Q: What does PBE+D3(BJ) give for WReS2Te2 (P-6m2) (on the lattice of VReS2Te2)?
A: The density of states N(E) averaged over approximately EF ± 0.2 eV is 0.461 states/eV per atom.

Task: estimate the PBE result for tetragonal AlPO₄ (No. 82).
Answer: mh* (harmonic average over directions) 3.936 m₀